Computed values

At the HSE06 level, In2Te in P-3m1 (remark: doubtful) shows a mean density of states in a window of roughly ±0.4 eV centred on EF of 0.238 states/eV per atom.
According to PBEsol, a neutral Ni vacancy (site 2 of 3) in Ni3Sb in I4/mmm (32-atom cell) has a mean density of states in a window of roughly ±0.4 eV centred on EF of 0.793 states/eV per atom.
According to PBEsol, a (110)-oriented surface of Al1 F6 Na1 Tl2 in Fm-3m (5.9 Å slab) has a conduction band minimum below the vacuum level of 2.72 eV.
At the HSE06 level, a substitutional magnesium impurity at the indium site (Mg_In) (next to 2 P and 2 Sb) in Ga3 In2 P2 Sb3 in Cm (1 of 6 replaced) (remark: doubtful: it includes the strain energy of another functional's geometry) shows a substitution energy of 0.00 eV.
According to r2SCAN+SOC, Hf substituting for W in Nb4WC2N3 in P-6m2 (1 in 4) has a mean density of states in a window of roughly ±0.4 eV centred on EF of 0.344 states/eV per atom.
At the r2SCAN level, Cr substituting for Pb in alpha-PbO2 in Pbcn (1 in 8) (remark: doubtful) shows a relative change in mean atomic volume of -1.296 %.
At the vdW-DF2 level, a neutral oxygen interstitial defect (Oᵢ) in Pd1 Zn7 in Fm-3m (32 atoms per supercell) shows a mean density of states in a window of roughly ±0.4 eV centred on EF of 0.268 states/eV per atom.
At the r2SCAN level, Ge substituting for Ga (site 3 of 5) in InGa5As4Sb2 in Pmm2 (1 in 10) shows a unit-cell edge length a of 4.226 Å, a lattice parameter b of 4.161 Å, a c-axis lattice parameter of 17.71 Å, a ⟨d⟩ from the doped site to its 4 NNs of 2.601 Å and a relative change in mean atomic volume of 1.179 %.
According to r2SCAN, a substitutional palladium impurity at the silver site (Pd_Ag) (next to 12 Ag) in Ag3 Cu2 in P4/mmm (1 of 24 replaced) has a mean density of states in a window of roughly ±0.4 eV centred on EF of 0.276 states/eV per atom.
According to HISS, a (11-20)-oriented surface of Br1 Cu1 I1 Na1 in P3m1 (10.8 Å slab) has a conduction band minimum below the vacuum level of 2.22 eV.
According to PBEsol, neutral calcium on the titanium site (Ca_Ti) in calcium titanium trioxide in R-3 (40 atoms per supercell, pure elements as reference) has a formation enthalpy of 6.53 eV.
At the SevenNet-l3i5 (machine-learned potential) level, Ge1 Ni2 Sb1 Zr2 in I-42d shows a GH of 38.37 GPa, a Hill-averaged Young's modulus of 105.3 GPa, an elastic tensor component C11 of 203.2 GPa, an elastic tensor component C12 of 102.6 GPa, an elastic tensor component C13 of 103.4 GPa and an elastic tensor component C33 of 205.9 GPa.
According to r2SCAN+SOC, a neutral Al-on-Hf antisite in HfIr4Al3 in P4/mmm (32-atom cell, from the pure elements) (remark: doubtful: it includes the strain energy of another functional's geometry) has a formation enthalpy of 0.60 eV.
According to PBEsol, neutral carbon on the nitrogen site (C_N) (site 1 of 2) in Al2 C3 N3 Zr8 in P-3m1 (48 atoms per supercell, pure elements as reference) has a formation enthalpy of 1.75 eV.
According to r2SCAN, Br4 F2 Rb2 V1 in I4/mmm (remark: doubtful) has an electron effective mass of 8.26 m0.
According to PBEsol, a (110)-oriented surface of Sc4 Zr5 in I4/mmm (13.5 Å slab) has a calculated band-gap energy of 0.00 eV.
At the r2SCAN level, a substitutional manganese impurity at the nickel site (Mn_Ni) in 2H-barium nickel trioxide (1 of 12 replaced) shows a unit-cell edge length a of 5.655 Å, a c-axis lattice parameter of 4.783 Å, a ⟨d⟩ from the doped site to its 6 NNs of 1.893 Å and a relative change in mean atomic volume of 0.299 %.
According to LDA, a neutral chromium monovacancy (v_Cr) in Cr2 V1 W1 in Fm-3m (32 atoms per supercell, pure elements as reference) (remark: doubtful: it includes the strain energy of another functional's geometry) has a formation enthalpy of 3.28 eV.
At the r2SCAN level, CuZn3Ga in Cmcm shows a volume of 14.3 Å³/atom.
At the r2SCAN level, a neutral Cs vacancy in Cs2AgAs in Cmcm (32-atom cell) shows a mean outward NN displacement Δr around the defect of -0.064 Å and a largest atomic shift in the host crystal of 0.615 Å.
At the HSE06 level, Ir5 Ta1 W4 in P4/mmm shows a calculated band-gap energy of 0.00 eV.
At the PBEsol level, a neutral yttrium monovacancy (V_Y) (next to 8 Mg and 6 Y) in Mg2 Sc1 Y3 in P4/mmm (54 atoms per supercell, pure elements as reference) shows a formation enthalpy of 1.56 eV.
At the PBEsol level, As1 C4 Cd2 P1 Ta8 in Imm2 (remark: doubtful: it relaxed to a cell whose proportions differ from the given one's by over 8%) shows a mean density of states in a window of roughly ±0.4 eV centred on EF of 0.322 states/eV per atom and a mixing enthalpy with respect to P-6m2 Ta₄CdC₂As and P-6m2 Ta₄CdC₂P of 4.102 meV atom⁻¹.
At the PBEsol level, ScTaRuFe in F-43m (remark: doubtful) shows an average Fermi velocity of 2.759 10⁵ m/s.
At the HSE06 level, In2 N2 Sr1 in P6₃/mmc shows a calculated band-gap energy of 1.12 eV.
At the SevenNet-0 (machine-learned potential) level, Mn2Ga2Si in P-3m1 shows a bulk elastic modulus of 92 GPa.
At the HSE06 level, a (100)-oriented surface of P2 Pd8 Sb1 in C2/m (10.6 Å slab) (remark: doubtful: the k-mesh, or the interpolation on it, may be too coarse) shows a work function of 4.76 eV.
At the PBEsol level, a (10-10)-oriented surface of ordered Sc₀.₅Ga₀.₅N in R-3m (4.5 Å slab) shows an E_vac − E_VBM of 3.05 eV.
At the SOGGA11 level, a substitutional chlorine impurity at the sulfur site (Cl_S) (site 1 of 3) in wurtzstannite CZGeS (1 of 16 replaced) (remark: doubtful: it includes the strain energy of another functional's geometry) shows a substitution energy of 1.18 eV.
At the HSE06 level, a freestanding sheet of Ca1 Cl2 O2 Pb2 shows a conduction band minimum below the vacuum level of 2.68 eV.
According to LDA, a substitutional bismuth impurity at the selenium site (Bi_Se) (site 2 of 5) in Se10 Sn3 Ti2 in P-1 (1 of 20 replaced) (remark: doubtful: it includes the strain energy of another functional's geometry) has a substitution energy of 0.79 eV.
At the AM05 level, Ba6Ni5O15 in R32 shows a largest single-site spin moment (m_max) of 1.482 μB.